Computed values

With r2SCAN on r2SCAN+rVV10 geometries, we obtain for a surface O atom (bonded to H and 2 Al, and to Ru of the adsorbate; donating 2 H bonds to O; 0.1 Å above the adsorbate-free surface's top heavy atom) beside the adsorbed product of the step Ru(chd)(CO)3 → Ru(chd)(CO)2* + CO (chd = 1,3-cyclohexadiene) on hydroxylated α-Al2O3(0001), with 15.3 bridging OH per nm² (coverage 0.73 per nm²) (remark: the product may have lower forms) a Bader charge of O (ground state) of -1.45 e and a Bader charge of O (with the core hole, counting its charge) of -0.92 e.
Calculations on the Fᵢ defect in low quartz (SiO₂) (defect charge of +1) with r2SCAN (remark: metastable, as the same atoms form a lower defect; a lower, rearranged state exists) yield a Bader charge of O (mean over 2 atoms 2.9 Å from the defect's centre) of -1.60 e, a Bader charge of Si (one atom 3.0 Å from the defect's centre) of 3.23 e, a Bader charge of O (one atom 3.4 Å from the defect's centre) of -1.62 e, a Bader charge of Si (one atom 3.4 Å from the defect's centre) of 3.24 e, a Bader charge of O (one atom 3.5 Å from the defect's centre) of -1.60 e and a Bader charge of O (one atom 3.7 Å from the defect's centre) of -1.59 e.
Calculations on a surface O atom (bonded to 2 Hf; 0.5 Å below the surface's top heavy atom; one of 2 alike) of bare amorphous HfO2 with r2SCAN on r2SCAN+rVV10 geometries (remark: one small patch, and a learned potential made the glass) yield a Bader charge of O (ground state) of -1.22 e, a Bader charge of O (with the core hole, counting its charge) of -0.73 e and a range of the initial-state O 1s shifts over the like atoms (highest less lowest) of 0.25 eV.